Simulation summary

Within DFT-r2SCAN, an O atom (bonded to 3 In and 1 Ga; 3.75 Å from the defect) at interstitial H (charge -1; as H on metal; nearest metals In at 1.8 Å, In at 2.1 Å, In at 3.1 Å, In at 3.5 Å and In at 3.7 Å) in amorphous In-Ga mixed oxide with a molar In-to-Ga ratio of 3:1 (remark: such values missed their lab check; a learned potential made the glass; usually not the lowest form at this charge) is found to have a ¹⁷O QCC (C_Q) of 1.13 MHz and a quadrupolar asymmetry of 0.14.